Computed values

| formula | symmetry | case | theory | remark | result |
|---|---|---|---|---|---|
| (110)-oriented LaBiO₂Se surface | P2₁/m | 10.3 Å thick film | LAK | doubtful: it includes the strain energy of another functional's geometry | γ_surf 0.6 J m⁻² |
| Hf₂TiVO₈ | Pmmm | - | HSE12s | - | computed highest occupied to lowest unoccupied eigenvalue gap 3.234 eV; maximum atom-resolved spin moment 0.903 μ_B |
| MoVS₄ | - | 2D form | GGA-PBEsol | - | vacuum work function 6.0 eV |
| Li₂ZnHfS₄ | P-42m | - | HSE | - | computed bandgap energy 3.1 eV |
| GeCu₂O₄ | C2/c | Nb_Ge, 1/4 substitution | DFT-LDA | doubtful | M_tot per cell 0.002 μ_B; maximum atom-resolved spin moment 0.464 μ_B |
| Hf₅GaSb₃ | P6₃/mcm | Pb_Sb, 1/12 substitution | HSE | - | substitution energy 0.9 eV |
| Ge₄STe₃ | Cm | Sb_Te (site 1 of 4), 1/12 substitution | GGA-PBEsol | - | substitution energy 0.7 eV |
| (010)-oriented Ge₂Bi₂Se₅ surface | Cm | 11.5 Å thick film | optB86b-vdW | doubtful: it includes the strain energy of another functional's geometry | γ_surf 0.3 J m⁻² |
| Y₃Sc₅C₂N₂S₄ | Cm | - | OFR2 | doubtful: it includes the strain energy of another functional's geometry | formation energy -1.8 eV per atom |
| MnSbS₂Cl | Pnma | P_S (5-fold site), 1/16 substitution | revPBE0 | not the ground state | computed maximum gap around the Fermi energy 1.572 eV; computed highest occupied to lowest unoccupied eigenvalue gap 0.819 eV; M_tot per cell 39 μ_B; maximum atom-resolved spin moment 4.591 μ_B |
| (010)-oriented YWN₃ surface | Pmc2₁ | 11.8 Å thick film | r²SCAN | - | γ_surf 1.1 J m⁻² |
| Ca₃YPt₄ | I4/mmm | Y_Ca⁰ (8-fold site), simulation box of 32 atoms | HSE | doubtful | electronic density of states near the Fermi level (within about 0.4 eV) 0.283 states/eV per atom |
| (010)-oriented β-RbSiH₃ surface | - | 13.4 Å thick film | HSE | - | IP 4.4 eV |
| (001)-oriented La₉Ga₄ surface | I4/m | 7.6 Å thick film | optB88-vdW | - | electronic density of states near the Fermi level (within about 0.2 eV) 1.321 states/eV per atom |
| RhCo | P-3m1 | - | DFT-LDA | - | net magnetic moment μ 0.8 μB per atom |
| La₈GeSe₇ | I4/mmm | S_Se (site 2 of 2), 1/14 substitution | GGA-PBEsol | - | electronic density of states near the Fermi level (within about 0.4 eV) 0.534 states/eV per atom |
| CaCuO₂ | P4/mmm | Ru_Cu, 1/8 substitution | r²SCAN | doubtful: differences from other cells or methods may come from unequal k-meshes, smearings or other settings | maximum atom-resolved spin moment 1.802 μ_B |
| (100)-oriented Li₂SrAsH surface | Cmcm | 8.4 Å thick film | r2SCAN+SOC | - | CBM depth below vacuum 2.0 eV |
| Sn₂SiGeS₄Se₄ | P-1 | - | HSE06+D3 | - | average distance from Si to its 6 nearest neighbors 2.399 angstrom |
| ZrRuSb | F-43m | (110) surface, 6.6 Å film | TM | - | vacuum work function 3.9 eV |
| Ba2UNiO6 | Fm-3m | - | r²SCAN | - | G_H 58.58 GPa; aggregate Young's modulus Y (VRH) 152.2 GPa; single-crystal elastic constant C11 196.3 GPa; single-crystal elastic constant C12 90.94 GPa; single-crystal elastic constant C44 62.89 GPa; maximum atom-resolved spin moment 1.621 μ_B |
| Cd₂Sn₄Se₅S | Cmmm | - | HSE | - | computed bandgap energy 0.0 eV |
| Cu₃In | I4/mmm | - | r²SCAN | - | electronic density of states near the Fermi level (within about 0.2 eV) 0.261 states/eV per atom |
| Cr2GaC MAX phase | P63/mmc | As substituting for Ga, 1 in 8 | HSE | doubtful: it includes the strain energy of another functional's geometry | substitution energy -5.0 eV |